DFT results

Task: estimate the LAK ΔSCF on r2SCAN geometries result for the O atom (of those within 4 Å) whose 1s level changes most at an O vacancy holding one H (charge +1) in a-InGaZnO4 (remark: not checked against measurements; a learned potential made the glass; without the cell's charged background, about 0.2 eV higher per unit of positive charge; some sites aren't minima in HSE06; some sites include a lasting rearrangement of the glass).
Answer: chemical shift of the O 1s binding energy with respect to its average in the defect-free film, averaged over the 3 O atoms bound to 2 In and 2 Zn -0.05 eV, chemical shift of the O 1s binding energy with respect to its average in the defect-free film, averaged over the 4 O atoms bound to 3 In and 1 Zn -0.05 eV, chemical shift of the O 1s binding energy with respect to its average in the defect-free film, averaged over the 5 O atoms bound to 1 In and 2 Ga 0.48 eV, average O 1s chemical shift for oxygen bonded to 1 In, 2 Ga and 1 Zn (3 sites, relative to the mean oxygen binding energy in the defect-free film) 0.79 eV, average O 1s chemical shift for oxygen bonded to 1 In, 1 Ga and 1 Zn (4 sites, relative to the mean oxygen binding energy in the defect-free film) 0.09 eV and average O 1s chemical shift for oxygen bonded to 1 In, 1 Ga and 2 Zn (4 sites, relative to the mean oxygen binding energy in the defect-free film) 0.50 eV